At the WC level, MgSnC2N4 (R-3m) (remark: doubtful) shows a hole mass (harmonic mean over directions) of 3.500 m_e.

At the r²SCAN level, rhombohedral KHI2 (No. 166) shows a hole mass (harmonic mean over directions) of 1.044 m_e, an elastic constant C11 of 8.02 GPa, an elastic constant C12 of 6.24 GPa, an elastic constant C13 of 8.07 GPa and an elastic constant C33 of 20.17 GPa.

According to GGA-PBEsol, Ag3SO4F (P-43m) (-2.4% biaxial strain in the (001) plane) has a hole mass (harmonic mean over directions) of 1.344 m_e, an energy relative to the unstrained cell of 1.735 meV/atom and a mean in-plane stress, positive in tension of -0.894 GPa.

At the optB88-vdW+U+SOC level, monoclinic Li2UBa2S5 (No. 12) shows a hole mass (harmonic mean over directions) of 0.576 m_e, a largest spin moment on one atom of 1.697 μB and a largest orbital moment on one atom, in size of 2.639 μB.